DFT results

At the DFT-LDA level, trigonal Zr6C5N in P-31m (remark: doubtful: it includes the strain energy of another functional's geometry) shows an energy of mixing from ZrN and ZrC in the P63/mmc structure of 16.17 meV/atom.